First-principles data

Crystal; System; Method; Remark; Transition-state energy for polarization switching, relative to the initial polar state [meV per formula unit]
ZrO₂:(Gd,Nb) in the polar Pca2₁ phase, on 3.12% and 3.12% of cation sites respectively; all stresses relaxed to zero, one SQS model Zr₃₀GdNbO₆₄, homogeneous (not domain-wall) switching with polar and spacer layers swapped; HSE06 on r2SCAN+rVV10 geometries; "not checked against measurements; the band's highest image may be no saddle; may be too low, as this method's own top may lie elsewhere; another path to the same state is lower"; 42.8